Simulation summary

Crystal; Case; Method; Remark; Result
m-HfO2(001) with 7.6 bridging OH nm⁻², after Br substitution of 5.7 OH nm⁻²; surface unit cell of 1.05 nm²; r2SCAN+rVV10; -; "mean Bader charge (added Br bonded to 2 Hf) -0.63 e; mean Br-Hf bond length (added Br bonded to 2 Hf) 2.756 Å"
initially bare wurtzite ZnO(10-10), after replacing 4.5 O per nm² by 2 Br each; 1.34 nm² cell; r2SCAN+rVV10; a rebuilt layer, which a real surface needn't reach; "mean Bader charge (added Br bonded to 2 Zn) -0.53 e; mean Br-Zn bond length (added Br bonded to 2 Zn) 2.430 Å"
Si0.5Ge0.5(100)-(2×1), with one H on each dimer atom, after replacing 1.6 H per nm² by Br; 1.23 nm² cell; r2SCAN+rVV10; one random arrangement of the alloy; "mean Bader charge (added Br bonded to 1 Si) -0.70 e; mean Br-Si bond length (added Br bonded to 1 Si) 2.250 Å"
F-substituted β-Si3N4(10-10) (3.0 N nm⁻² removed from the bare surface, 3 F added per N removed); surface unit cell of 1.32 nm²; r2SCAN+rVV10; a rebuilt layer, which a real surface needn't reach; "mean Bader charge (added F bonded to 1 Si) -0.86 e; mean F-Si bond length (added F bonded to 1 Si) 1.577 Å"
initially bare (-111)-oriented monoclinic ZrO2 with 1.5 × 10¹⁴ S atoms/cm² incorporated in place of O; surface unit cell of 1.33 nm²; r2SCAN+rVV10; -; "mean Bader charge (added S bonded to 3 Zr) -1.21 e; mean S-Zr bond length (added S bonded to 3 Zr) 2.625 Å"
initially bare Mo(110), after adsorbing 10.7 F per nm²; 0.84 nm² cell; r2SCAN+rVV10; -; "mean Bader charge (added F bonded to 2 Mo) -0.69 e; mean F-Mo bond length (added F bonded to 2 Mo) 2.083 Å"
initially bare Ge(100), with buckled dimers (p(2×2)), after adsorbing 6.3 Br per nm²; 1.28 nm² cell; r2SCAN+rVV10; -; "mean Bader charge (added Br bonded to 1 Ge) -0.42 e; mean Br-Ge bond length (added Br bonded to 1 Ge) 2.302 Å"
H-covered Si(100) at 3.4 H atoms/nm², starting from the clean p(2×2) buckled-dimer surface; surface unit cell of 1.18 nm²; r2SCAN+rVV10; -; "mean Bader charge (added H bonded to 1 Si) -0.67 e; mean H-Si bond length (added H bonded to 1 Si) 1.492 Å"
initially bare InP(110), after adsorbing 8.2 HBr per nm²; 1.47 nm² cell; r2SCAN+rVV10; a rebuilt layer, which a real surface needn't reach; "mean Bader charge (added Br bonded to 1 In) -0.56 e; mean Br-In bond length (added Br bonded to 1 In) 2.522 Å"
initially bare anatase TiO2(101) surface at an adsorbed HF coverage of 0.9 nm⁻²; surface unit cell of 1.16 nm²; r2SCAN+rVV10; -; "mean Bader charge (added H bonded to 1 O) 0.63 e; mean H-O bond length (added H bonded to 1 O) 0.967 Å"
OH-terminated MgO(111) (initial bridging hydroxyl density 13.1 nm⁻²) with 6.6 OH/nm² exchanged for Cl; surface unit cell of 0.92 nm²; r2SCAN+rVV10; -; "mean Bader charge (added Cl bonded to 3 Mg) -0.87 e; mean Cl-Mg bond length (added Cl bonded to 3 Mg) 2.434 Å"
(0001) face of α-quartz (SiO2), originally adsorbate-free and capped by Si-O-Si bridges, with 7.0 × 10¹⁴ O atoms/cm² each replaced by 2 Cl; surface unit cell of 1.44 nm²; r2SCAN+rVV10; a rebuilt layer, which a real surface needn't reach; "mean Bader charge (added Cl bonded to 1 Si) -0.77 e; mean Cl-Si bond length (added Cl bonded to 1 Si) 2.019 Å"
a rearranged form of bare β-Ga2O3(010), after adsorbing 7.3 H per nm²; 1.37 nm² cell; r2SCAN+rVV10; a rebuilt layer, which a real surface needn't reach; "mean Bader charge (added H bonded to 1 Ga) -0.37 e; mean H-Ga bond length (added H bonded to 1 Ga) 1.539 Å"
a-InGaZnO4 with surface OH (rearranged structure) after OH → F exchange at 5.2 sites/nm²; surface unit cell of 1.16 nm²; r2SCAN+rVV10; one patch of a glass that a learned potential made; "mean Bader charge (added F bonded to 1 Ga and 1 In) -0.75 e; mean F-In bond length (added F bonded to 1 Ga and 1 In) 2.148 Å; mean F-Ga bond length (added F bonded to 1 Ga and 1 In) 1.891 Å"
initially bare α-Al2O3(0001), after adsorbing 7.3 HBr per nm²; 1.37 nm² cell; r2SCAN+rVV10; a rebuilt layer, which a real surface needn't reach; "mean Bader charge (added H bonded to 1 O) 0.61 e; mean H-O bond length (added H bonded to 1 O) 0.975 Å"
O-adsorbed cubic TaN(100) (θ = 1.3 O/nm², initially adsorbate-free surface); surface unit cell of 0.77 nm²; r2SCAN+rVV10; "a rebuilt layer, which a real surface needn't reach; the starting surface has a lower form"; "mean Bader charge (added O bonded to 1 Ta) -0.98 e; mean O-Ta bond length (added O bonded to 1 Ta) 1.720 Å"
initially bare AlN(10-10), after adsorbing 3.2 HCl per nm²; 0.93 nm² cell; r2SCAN+rVV10; -; "mean Bader charge (added Cl bonded to 1 Al) -0.84 e; mean Cl-Al bond length (added Cl bonded to 1 Al) 2.142 Å"
Ir(111), with a quarter layer of O in fcc hollows (2×2), after adsorbing 7.9 Cl per nm²; surface unit cell of 1.02 nm²; r2SCAN+rVV10; -; "mean Bader charge (added Cl bonded to 3 Ir, in an hcp hollow) -0.25 e; mean Cl-Ir bond length (added Cl bonded to 3 Ir, in an hcp hollow) 2.504 Å"
RuAl(110) + 12.0 Br/nm² (adsorbed on the bare surface); surface unit cell of 1.00 nm²; r2SCAN+rVV10; "a rebuilt layer, which a real surface needn't reach; r2SCAN+rVV10's magnetism here may be an artefact"; "mean Bader charge (added Br bonded to 1 Al and 2 Ru) -0.52 e; mean Br-Ru bond length (added Br bonded to 1 Al and 2 Ru) 2.603 Å; mean Br-Al bond length (added Br bonded to 1 Al and 2 Ru) 2.468 Å"
initially bare bixbyite Y2O3(111), after adsorbing 0.5 HF per nm²; 1.94 nm² cell; r2SCAN+rVV10; -; "mean Bader charge (added F bonded to 3 Y) -0.86 e; mean F-Y bond length (added F bonded to 3 Y) 2.499 Å"
initially bare Ag(100), after adsorbing 18.1 Br per nm²; 1.33 nm² cell; r2SCAN+rVV10; a rebuilt layer, which a real surface needn't reach; "mean Bader charge (added Br bonded to 5 Ag, with at least one of those over 0.6 Å above it) -0.42 e; mean Br-Ag bond length (added Br bonded to 5 Ag, with at least one of those over 0.6 Å above it) 2.882 Å"
fluorinated rutile SnO2(110), with 4.7 terminal F and 4.7 bridging F per nm², after adsorbing 0.8 HF per nm²; 1.29 nm² cell; r2SCAN+rVV10; sensitive to the slab's thickness; "mean Bader charge (added H bonded to 1 F) 0.75 e; mean H-F bond length (added H bonded to 1 F) 0.939 Å"
I adsorbed on clean Pt(111), coverage 3.7 nm⁻²; surface unit cell of 0.80 nm²; r2SCAN+rVV10; r2SCAN+rVV10's magnetism here may be an artefact; "mean Bader charge (added I bonded to 3 Pt, in an fcc hollow) 0.06 e; mean I-Pt bond length (added I bonded to 3 Pt, in an fcc hollow) 2.700 Å"
GaAs(110) + 11.8 Cl/nm² (adsorbed on the bare surface); surface unit cell of 1.35 nm²; r2SCAN+rVV10; a rebuilt layer, which a real surface needn't reach; "mean Bader charge (added Cl bonded to 1 Ga) -0.57 e; mean Cl-Ga bond length (added Cl bonded to 1 Ga) 2.139 Å"